GGA-PBE predicts that Ca2ZrSnO6 (space group P4/mmm) (on the lattice of Pb2ZrSnO6) has a nearest-neighbor distance averaged over all atoms of 2.235 Å and an average of the 12 shortest interatomic distances from the Ca site of 2.940 Å.